Simulation summary

Au2ZnSiS4 in I-42m, at 4 GPa
functional: DFT-r2SCAN
effective mass of electrons: 0.16 mₑ

trigonal TiSn$_2$S$_5$Se in P3m1, in the HfSn$_2$S$_5$Se lattice
functional: r2SCAN+D3(BJ)
effective mass of electrons: 0.53 mₑ

monoclinic MgPb$_4$S$_3$Se$_2$ in Cm, +1.5% shear deformation between [001] and [010]
functional: mBJ
effective mass of electrons: 0.28 mₑ

orthorhombic ordered Ba$_{0.5}$Sr$_{0.5}$ZrO$_3$ in Amm2, +0.8% biaxial strain parallel to (100)
functional: DFT-PBE
effective mass of electrons: 0.56 mₑ

rhombohedral ScB$_5$N$_6$ in R32, at 1 gigapascals
functional: PBE+D3(BJ)
effective mass of electrons: 0.67 mₑ

alpha-vanadium pentoxide
functional: DFT-r2SCAN
effective mass of electrons: 2.76 mₑ

ZrSn2S6, sheet
functional: vdW-DF-cx
effective mass of electrons: 0.60 mₑ

YLaSi2O7 in C2
functional: DFT (LDA)
effective mass of electrons: 0.55 mₑ

ZnPbCl6 in R-3
functional: WC
effective mass of electrons: 0.55 mₑ

PbSe (lead selenide), sheet, uniaxial strain of +0.5% in the sheet plane, transverse to the shortest primitive vector
functional: rVV10
effective mass of electrons: 0.13 mₑ

tetragonal GaPO$_4$ (gallium phosphate) in I$\bar{4}$, [110] axis strained uniaxially by +1.2%
functional: DFT (LDA)
effective mass of electrons: 1.04 mₑ

orthorhombic SnPN$_3$ in Amm2
functional: DFT-r2SCAN
effective mass of electrons: 0.51 mₑ

ordered W$_{0.5}$Mo$_{0.5}$S$_{1.25}$Se$_{0.75}$, sheet, uniaxial strain of +2.4% in the sheet plane, transverse to the shortest primitive vector
functional: MS2
effective mass of electrons: 0.38 mₑ

orthorhombic ordered Cd$_{0.25}$Zn$_{0.75}$S$_{0.5}$Se$_{0.5}$ in Cmm2, +0.8% biaxial strain parallel to (100)
functional: PBEsol+D3
effective mass of electrons: 0.13 mₑ

ScLuAl2O6 in P-3m1
functional: DFT-PBE
effective mass of electrons: 0.41 mₑ

ZrSe$_2$ (zirconium diselenide), sheet
functional: DFT-PBEsol
effective mass of electrons: 0.33 mₑ

orthorhombic AlB$_5$N$_3$P$_3$ in Amm2
functional: DFT (LDA)
effective mass of electrons: 0.16 mₑ

willemite-II silicon nitride in I$\bar{4}$3d
functional: DFT-PBEsol
effective mass of electrons: 0.60 mₑ
measured: Si3N4 (amorphous): electron mass 0.5 m_e (film, approximate value)

rhombohedral ordered AlP$_{0.75}$As$_{0.25}$ in R3m
functional: PBE+D3(BJ)
effective mass of electrons: 0.33 mₑ

orthorhombic HfGeO$_4$ (hafnium germanate) in Cmmm
functional: PW91
effective mass of electrons: 0.34 mₑ

orthorhombic ordered Sc$_{0.75}$In$_{0.25}$N in Cmmm, [001] axis strained uniaxially by -1%
functional: DFT-PBE
effective mass of electrons: 0.30 mₑ

monoclinic In$_4$GaScN$_6$ in Cm, in the In$_4$GaAlN$_6$ lattice
functional: DFT-r2SCAN
effective mass of electrons: 0.19 mₑ

SiO2 in P6222, +2% biaxial strain in the (11-20) plane, other dimensions held
functional: PBE+D3(BJ)
effective mass of electrons: 0.52 mₑ
measured: SiO2 (amorphous): electron mass 0.5 m_e (film, tunnelling effective mass, thermally grown thin oxide, Fowler-Nordheim tunnelling)

monoclinic GeSi$_2$N$_4$ in P2$_1$/m, +3% biaxial strain parallel to (001)
functional: GFN1-xTB (tight binding)
effective mass of electrons: 1.29 mₑ

6H-silicon carbide in P6$_3$mc, [11$\bar{2}$0] axis strained uniaxially by -0.5%
functional: DFT-PBE
remark: doubtful: the k-points may have missed a band edge, or a crossing of bands
effective mass of electrons: 0.50 mₑ
measured: unstrained SiC (6H, P63mc): electron mass 0.61 m_e

MgSn3O4 in P4mm
functional: vdW-DF-cx
effective mass of electrons: 0.49 mₑ

cubic ordered Ga$_{0.25}$Al$_{0.75}$N in P$\bar{4}$3m
functional: DFT (LDA)
effective mass of electrons: 0.40 mₑ

rhombohedral ordered Al$_{0.5}$In$_{0.5}$GaS$_3$ in R3, +5.4% shear deformation between [0001] and [1$\bar{1}$00]
functional: PBE+D3(BJ)
effective mass of electrons: 0.12 mₑ

tetragonal BaSnO$_3$ (barium stannate) in I4/m
functional: SCAN
effective mass of electrons: 0.38 mₑ
measured: BaSnO3 (phase not stated): electron mass 0.19 m_e (film, La-doped, extrapolated to conduction band minimum, IR spectroscopy and ellipsometry)

trigonal ordered Ga$_{0.5}$Al$_{0.5}$N in P3m1, -0.5% biaxial strain parallel to (0001)
functional: DFT-PBE
effective mass of electrons: 0.23 mₑ

trigonal Ba$_3$Si$_6$N$_2$O$_{12}$ in P$\bar{3}$, +2% strain along [1$\bar{1}$00], no Poisson relaxation
functional: DFT-r2SCAN
effective mass of electrons: 0.50 mₑ

CdZnGeO4 in Imma
functional: DFT-PBE
effective mass of electrons: 0.20 mₑ